DFT results

crystal	system	method	remark	net Ru growth per cycle (200 °C) [atoms/nm²]	net Ru growth per cycle (300 °C) [atoms/nm²]	net Ru growth per cycle (400 °C) [atoms/nm²]
thermal ALD of Ru on Ru(0001) from Ru(Me-amd)2(CO)2, then O2, then NH3	doses: 10 Pa for 2 s then 100 Pa for 10 s then 100 Pa for 10 s, with 5 s purges, Me-amd: N,N'-dimethylacetamidinate	a mean-field microkinetic model on rev-vdW-DF2 (worse than guessing on published processes)	this model missed its lab check; the model has no sink for the precursor's carbon, so any that stays limits growth; self-limited growth	2.6	4.1	4.7